r2SCAN+rVV10 predicts that SbTe2 in P-3m1 has an energy of exfoliation of 22.0 meV Å⁻², an exfoliation energy of 108 meV atom⁻¹, an exfoliation energy from a more stable stacking of 23.9 meV Å⁻², a N(EF) of the monolayer of 0.63 per eV per atom and a Φ_monolayer of 5.19 eV.